Computed values

An O atom (bonded to 1 In, 1 Ga and 2 Zn; to 1 In, 2 Ga and 1 Zn without the defect; 3.53 Å from the defect) at interstitial H (charge -1; as a hydroxyl; nearest metals Zn at 2.4 Å, Ga at 2.5 Å, Ga at 2.5 Å, In at 2.7 Å and Zn at 3.2 Å) in amorphous InGaZnO4 was studied in LAK on r2SCAN geometries (remark: such values missed their lab check; a learned potential made the glass; metals trap two of the electrons, and in HSE06 such forms are almost never as stable as charge +1; includes a lasting rearrangement of the glass), where its ¹⁷O C_Q equals 3.84 MHz.